Calculated properties

## abstraction reaction B(CH3)3 + Br → B(CH2)(CH3)2 + HBr in the gas phase
PW6B95-D3(BJ)//ωB97X-D3(BJ) results
ΔH_rxn at 298 K: 37.0 kJ mol⁻¹

## the gas-phase protolysis Rh(EtCp)(chd) + HCOOH → Rh(HCOO)(chd) + EtCpH, EtCpH: 1-ethylcyclopentadiene, chd: 1,3-cyclohexadiene
ωB97M-V//ωB97X-D3(BJ) results
remark: this method missed its lab check on transition metals' reaction enthalpies
ΔH_rxn at 298 K: 95.0 kJ mol⁻¹
Gibbs free energy of reaction at 100 °C and 1 bar: 86.7 kJ mol⁻¹
Gibbs free energy of reaction at 200 °C and 1 bar: 84.5 kJ mol⁻¹
Gibbs free energy of reaction at 300 °C and 1 bar: 82.4 kJ mol⁻¹
Gibbs free energy of reaction at 400 °C and 1 bar: 80.3 kJ mol⁻¹